First-principles data

Calculations on the reaction CoCp2 → C10H9Co* + H* (by C-H scission, and then H2O leaves to the gas, taking the surface's OH with it; CoCp2 = bis(cyclopentadienyl)cobalt) on disordered RuO2 layer on Ru(0001), with 3.8 OH per nm² (a model of ruthenium's native oxide) (1.57 nm² cell) with RPBE//r2SCAN+rVV10 (remark: r2SCAN+rVV10 missed its lab check on barriers; crowded by its periodic images; its electronic state is in doubt; one patch of a glass that a learned potential made; the adsorbed molecule is an ion) yield an activation barrier (from the adsorbed state) of 1.70 eV.
With HSE06-D3(BJ)//r2SCAN+rVV10, we obtain for the reaction Ru(acac)2(CO)2 → Ru(acac)(CO)2* + acac* (opening one of the surface's Si-Si bonds; Ru(acac)2(CO)2 = bis(acetylacetonato)dicarbonylruthenium) on silicon (100) surface, 2×1 dimer reconstruction, with one hydrogen atom on each dimer atom (2.36 nm² cell) (remark: r2SCAN+rVV10 missed its lab check on barriers; a higher saddle may lie on the way; a lower path may exist; the saddle may be that of another motion) an activation barrier (from the adsorbed state) of 1.66 eV, a transition-state energy (relative to the separated reactants) of 0.95 eV and a largest barrier from a minimum on the path itself of 1.74 eV.
Calculations on the reaction [C5HF6O2]* + Mo(CO)6 → [C5HF6O2]Mo(CO)5* + CO at a full inhibitor layer of hexafluoroacetylacetone (enol) (bound by Hhfac → C5HO2F6* + ½ H2; 2.8 per nm²) on pristine TiN(100) (1.78 nm² cell) with r2SCAN+rVV10 (remark: not checked against measurements; from a constrained structure, not a true saddle; its electronic state is in doubt) yield an activation barrier (from the adsorbed state) of 4.58 eV.
With optB88-vdW//r2SCAN+rVV10, we obtain for the reaction PH2(tBu) → PH(tBu)* + H* (PH2(tBu) = (tert-butyl)phosphine) on Ge(100)-(2×1), with one H on each dimer atom (1.28 nm² cell) (remark: r2SCAN+rVV10 missed its lab check on barriers) an activation barrier (from the adsorbed state) of 0.93 eV and a transition-state energy (relative to the separated reactants) of 0.49 eV.
Calculations on the reaction Ge-H* + MoOCl4 → Ge-(MoOCl4·H)* on Si0.5Ge0.5(100) with Si-OH and Ge-H on every dimer, zigzagging between the two sides of the row (1.22 nm² cell) with optB88-vdW//r2SCAN+rVV10 (remark: r2SCAN+rVV10 missed its lab check on barriers; an electron probably moves on adsorption; one random arrangement of the alloy) yield an activation barrier (from the adsorbed state) of 1.20 eV.
Calculations on the reaction Ru(acac)3 → Ru(acac)2* + acac* (Ru(acac)3 = tris(acetylacetonato)ruthenium) on amorphous HfO2 with 6.7 OH/nm² (2.39 nm² cell) with HSE06-D3(BJ)//r2SCAN+rVV10 (remark: r2SCAN+rVV10 missed its lab check on barriers; a higher saddle may lie on the way; a lower path may exist; one patch of a glass that a learned potential made; the saddle covers only part of the step) yield an activation barrier (from the adsorbed state) of 1.95 eV and a transition-state energy (relative to the separated reactants) of 0.10 eV.
Calculations on the reaction C3H9Si* → CH3* + C2H6Si* at a full inhibitor layer of chlorotrimethylsilane (bound by SiMe3Cl → SiC3H9* + Cl*; 2.0 per nm²) on bare (110) face of molybdenum (1.54 nm² cell) with optB88-vdW//r2SCAN+rVV10 (remark: r2SCAN+rVV10 missed its lab check on layers' densities and losses) yield an activation barrier of 0.43 eV.
With optB88-vdW//r2SCAN+rVV10, we obtain for the reaction HfCp(OMe)3 → C8H13HfO3* + H* (by C-H scission, on the surface's metal atoms; HfCp(OMe)3 = (cyclopentadienyl)trimethoxohafnium) on bare c-TaN(100) (distorted) (1.54 nm² cell) (remark: r2SCAN+rVV10 missed its lab check on barriers; a structure isn't fully relaxed; its electronic state is in doubt; the ideal slab's distortion is peculiar to this cell) an activation barrier (from the adsorbed state) of 1.45 eV and a transition-state energy (relative to the separated reactants) of -2.73 eV.